{"formula": "amorphous GaZnO_x (Ga/Zn = 1/2)", "case": "O atom (bonded to 2 Ga at 1.80 to 1.81 Å), defect-free, quenched sample 2", "xc": "HSE06 on r²SCAN geometries", "remark": "such values missed their lab check; a learned potential made the glass; the sign means little, as η is near 1", "nuclear quadrupole coupling constant C_Q of ¹⁷O [MHz]": -4.90}
{"formula": "amorphous phase of In-Ga-Zn-O with 4:2:3 cation stoichiometry", "case": "O atom (bonded to 3 In; 3.14 Å from the defect) at an O vacancy holding two H (charge 0; as two H on metals; the missing O was bonded to 3 In; nearest metals In at 2.0 Å, In at 2.2 Å, In at 2.3 Å, Ga at 3.0 Å and Zn at 3.1 Å)", "xc": "r2SCAN meta-GGA", "remark": "such values missed their lab check; a learned potential made the glass", "nuclear quadrupole coupling constant C_Q of ¹⁷O [MHz]": 6.10, "ηQ": 0.24}
{"formula": "a-InGaZnO4 (cooling rate 270 K/ps)", "case": "O atom (bonded to 1 In, 1 Ga and 2 Zn; 3.67 Å from the defect) at interstitial H (charge +1; as a hydroxyl; nearest metals Zn at 2.4 Å, In at 2.6 Å, Ga at 2.6 Å, In at 2.8 Å and In at 2.9 Å)", "xc": "LAK on r²SCAN geometries", "remark": "such values missed their lab check; a learned potential made the glass", "nuclear quadrupole coupling constant C_Q of ¹⁷O [MHz]": -2.14}
{"formula": "amorphous In-Ga-Zn oxide (In:Ga:Zn = 3:1:2)", "case": "O atom (bonded to 3 In; to 2 In and 1 Zn without the defect; 2.41 Å from the defect) at an O vacancy (charge +2; the missing O was bonded to 4 In; nearest metals In at 2.0 Å, In at 2.3 Å, In at 2.4 Å, In at 2.4 Å and Ga at 3.3 Å)", "xc": "r2SCAN meta-GGA", "remark": "such values missed their lab check; a learned potential made the glass; includes a lasting rearrangement of the glass", "nuclear quadrupole coupling constant C_Q of ¹⁷O [MHz]": 5.80, "ηQ": 0.43}
{"formula": "amorphous In2O3 (a-In2O3)", "case": "O atom (bonded to 4 In; 4.00 Å from the defect) at an O vacancy holding one H (charge +1; as H on metal; the missing O was bonded to 3 In; nearest metals In at 1.6 Å, In at 2.2 Å, In at 2.4 Å, In at 3.1 Å and In at 3.8 Å)", "xc": "HSE06 on r²SCAN geometries", "remark": "such values missed their lab check; a learned potential made the glass; includes a lasting rearrangement of the glass", "nuclear quadrupole coupling constant C_Q of ¹⁷O [MHz]": -2.27}
{"formula": "amorphous InGaO_x (In/Ga = 1/1)", "case": "O atom (neighbours In at 2.19 Å (which has 4 O), In at 2.20 Å (5 O), In at 2.21 Å (6 O), In at 2.24 Å (5 O); 2.76 Å from the defect) at an O vacancy (charge 0; the missing O was bonded to 2 In and 1 Ga; nearest metals Ga at 1.7 Å, In at 1.9 Å, In at 2.0 Å, Ga at 3.7 Å and In at 3.7 Å)", "xc": "HSE06 on r²SCAN geometries", "remark": "such values missed their lab check; a learned potential made the glass; the structure isn't a minimum in HSE06", "nuclear quadrupole coupling constant C_Q of ¹⁷O [MHz]": 1.79, "ηQ": 0.28}
{"formula": "amorphous phase of In-Ga-Zn-O with 2:1:2 cation stoichiometry", "case": "O atom (bonded to 1 In, 1 Ga and 2 Zn at 1.85 to 2.19 Å), defect-free, quenched sample 4", "xc": "LAK on r²SCAN geometries", "remark": "such values missed their lab check; a learned potential made the glass", "nuclear quadrupole coupling constant C_Q of ¹⁷O [MHz]": 2.67}
{"formula": "amorphous phase of In-Ga-Zn-O with 1:4:1 cation stoichiometry", "case": "O atom (bonded to 1 In, 1 Ga and 1 Zn; 2.82 Å from the defect) at an O vacancy holding one H (charge -1; as H on metal; the missing O was bonded to 3 Ga; nearest metals Ga at 1.5 Å, Ga at 1.6 Å, Ga at 2.1 Å, Ga at 2.7 Å and Ga at 3.4 Å)", "xc": "HSE06 on r²SCAN geometries", "remark": "such values missed their lab check; a learned potential made the glass; metals trap two of the electrons, and in HSE06 such forms are almost never as stable as charge +1", "nuclear quadrupole coupling constant C_Q of ¹⁷O [MHz]": 4.47}
{"formula": "amorphous phase of In-Ga-Zn-O with 2:1:3 cation stoichiometry", "case": "O atom (bonded to 2 In and 2 Zn; 3.35 Å from the defect) at interstitial H (charge -1; as H on metal; nearest metals Ga at 1.6 Å, Ga at 2.0 Å, Zn at 2.6 Å, Zn at 3.1 Å and In at 3.3 Å)", "xc": "LAK on r²SCAN geometries", "remark": "such values missed their lab check; a learned potential made the glass; usually not the lowest form at this charge", "nuclear quadrupole coupling constant C_Q of ¹⁷O [MHz]": -3.18}
{"formula": "amorphous phase of In-Ga-Zn-O with 5:1:6 cation stoichiometry", "case": "O atom (bonded to 2 In and 2 Zn; 3.27 Å from the defect) at interstitial H (charge -1; as a hydroxyl; nearest metals In at 2.5 Å, In at 2.6 Å, Zn at 2.6 Å, Zn at 2.7 Å and In at 2.9 Å)", "xc": "r2SCAN meta-GGA", "remark": "such values missed their lab check; a learned potential made the glass; it may ionize in a larger cell; metals trap two of the electrons, and in HSE06 such forms are almost never as stable as charge +1; includes a lasting rearrangement of the glass", "nuclear quadrupole coupling constant C_Q of ¹⁷O [MHz]": -3.03, "ηQ": 0.47}
{"formula": "amorphous In-Zn oxide (In:Zn = 1:1)", "case": "O atom (of a hydroxyl; neighbours Zn at 2.04 Å (which has 4 O), Zn at 2.05 Å (4 O), In at 2.24 Å (6 O); H at 0.970 Å; 0.97 Å from the defect) at interstitial H (charge +1; as a hydroxyl; nearest metals Zn at 2.5 Å, Zn at 2.5 Å, In at 2.8 Å, In at 2.9 Å and In at 3.1 Å)", "xc": "r2SCAN meta-GGA", "remark": "such values missed their lab check; a learned potential made the glass", "nuclear quadrupole coupling constant C_Q of ¹⁷O [MHz]": -6.91, "ηQ": 0.29}
{"formula": "amorphous phase of In-Ga-Zn-O with 3:2:1 cation stoichiometry", "case": "O atom (bonded to 2 Ga and 2 Zn; 3.95 Å from the defect) at an O vacancy (charge 0; the missing O was bonded to 2 In and 2 Ga; nearest metals In at 1.9 Å, Ga at 2.2 Å, In at 2.3 Å, Ga at 2.4 Å and In at 2.9 Å)", "xc": "HSE06 on r²SCAN geometries", "remark": "such values missed their lab check; a learned potential made the glass", "nuclear quadrupole coupling constant C_Q of ¹⁷O [MHz]": 2.15}